Calculated properties

At the binary-encounter-Bethe (BEB) theory on G0W0 levels//ωB97X-D3(BJ) level, gaseous Zn(iBu) (name: isobutylzinc) (remark: not checked against measurements) shows a 8 eV total electron ionisation (EI) cross-section of 0.192 Å², a 10 eV total electron ionisation (EI) cross-section of 0.592 Å², a 12 eV total electron ionisation (EI) cross-section of 1.19 Å², a 15 eV total electron ionisation (EI) cross-section of 2.88 Å², a 20 eV total electron ionisation (EI) cross-section of 6.16 Å² and a 30 eV total electron ionisation (EI) cross-section of 10.8 Å².
According to HSE06 ΔSCF on r2SCAN geometries, the Y-N pair (YZr–NO) in hafnium zirconium oxide (HfZrO4) (Pc, #7) (polar orthorhombic phase, Hf and Zr in alternate (001) planes, charge +2, on the O site with 2 Hf at 2.04 to 2.13 Å and 1 Zr at 2.17 Å, atom: Y with 7 O at 2.14 to 2.98 Å, part of the defect) (remark: such values missed their lab check, which had only other elements) has an Y 3d core-level shift with respect to Y_Hf in the -1 charge state of 0.77 eV.
According to r2SCAN meta-GGA, an In atom (bonded to 6 O at 2.18 to 2.29 Å) in amorphous In-Zn mixed oxide with a molar In-to-Zn ratio of 1:2 (undefected host, quenched structure no. 6) (remark: such values missed their lab check, which had only other elements; a learned potential made the glass) has a quadrupole coupling constant C_Q of ¹¹⁵In of -148 MHz and a quadrupolar asymmetry of 0.80.
At the CCSD(T)//ωB97X-D3(BJ) level, the gas-phase dissociation Te(OiPr)2 → Te(OiPr) + OiPr (remark: not checked against measurements) shows a bond dissociation energy at 0 K of 2.59 eV.
According to binary-encounter-Bethe (BEB) theory on G0W0 levels//ωB97X-D3(BJ), gaseous CuH(acac) (name: (acetylacetonato)hydridocopper) (remark: not checked against measurements) has a Maxwellian electron-impact ionization rate coefficient at Te = 2 eV of 4.1e-16 m³/s, a Maxwellian electron-impact ionization rate coefficient at Te = 3 eV of 3.2e-15 m³/s, a Maxwellian electron-impact ionization rate coefficient at Te = 5 eV of 2.1e-14 m³/s and a Maxwellian electron-impact ionization rate coefficient at Te = 10 eV of 1.1e-13 m³/s.
According to r2SCAN-D4/SMD//B3LYP-D4, the aqueous cleavage of the Si-Si bond of Si(OH)-Si at a corner of a ten-atom cage cut from silicon and capped with H, as on a (111) face (a cluster model of silicon) by NH2O⁻ (3 further explicit waters, etchant at 1 mol/L, associative path) (remark: this method missed its lab check) has a Gibbs free energy barrier at 25 °C (largest rise from the reactants or any preceding minimum) of 48.8 kJ/mol and a log10 of the reaction rate per bond in 1/s from the Eyring equation at 25 °C with 1 M etchant of 4.2.
According to rev-vdW-DF2, an ordered monolayer of the carboxylic acid C7H5F9O2 (R-COOH → RCOO* + ½ H2, R = 1H,1H,2H,2H-perfluorohexyl) on bare (110)-oriented molybdenum surface (2.38 × 10¹⁴ molecules/cm², 1 per cell) (remark: this kind of calculation missed its lab check; such changes were mostly too negative; a carboxylate has bent over, and binds through its carbon too) has a work function change upon coating of 0.43 eV.
According to HSE06 hybrid DFT, Ir substituting for In (IrIn) in cubic In2O3 (charge +1, spin 1/2, on the In site with 6 O at a mean 2.18 Å, about Ci symmetry, nucleus: In with 6 O at 2.11 to 2.22 Å, 3.83 Å from the atom with the most spin, mean of 4 alike) has a NQCC of ¹¹⁵In of -136 MHz, a η_EFG of 0.38 and a Voronoi spin population of the atom of 0.001 electrons.
At the LAK ΔSCF on r2SCAN geometries level, an O atom (neighbours Ga at 1.85 Å (which has 4 O), Ga at 1.90 Å (3 O), In at 2.16 Å (5 O); 2.93 Å from the defect) at an O vacancy (charge 0; the missing O was bonded to 1 In, 1 Ga and 1 Zn; nearest metals Ga at 1.6 Å, Zn at 1.6 Å, In at 1.9 Å, Ga at 3.5 Å and Ga at 3.6 Å) in melt-quenched amorphous InGaZnO4 (quench rate 3 K/ps) (remark: not checked against measurements; a learned potential made the glass) shows a ΔEB(O 1s) with respect to the pristine-film O average of 0.29 eV.
At the G0W0@r2SCAN + r2SCAN relaxation energies level, B substituting for O (BO) in alpha-Al2O3 (remark: the host's gap may be too narrow; not converged with the cell's size; not checked against measurements) shows an E(+3/+2) - E_VBM of 4.77 eV.
At the HSE06 on r2SCAN geometries level, an O atom (bonded to 3 In and 1 Zn; 3.29 Å from the defect) at an O vacancy holding one H (charge +1; as H on metal; the missing O was bonded to 3 In; nearest metals In at 2.1 Å, In at 2.2 Å, In at 2.2 Å, In at 3.0 Å and In at 3.5 Å) in amorphous multicomponent oxide with In, Ga and Zn cations in a mole ratio of 4:1:1 (remark: such values missed their lab check; a learned potential made the glass) shows a ¹⁷O quadrupolar coupling constant C_Q of -3.00 MHz.
At the HSE06 on r2SCAN geometries level, an O atom (bonded to 1 In and 3 Zn at 1.93 to 2.23 Å) in amorphous In-Zn mixed oxide with a molar In-to-Zn ratio of 1:5 (undefected host, quenched structure no. 6) (remark: such values missed their lab check; a learned potential made the glass) shows a ¹⁷O quadrupolar coupling constant C_Q of -1.88 MHz.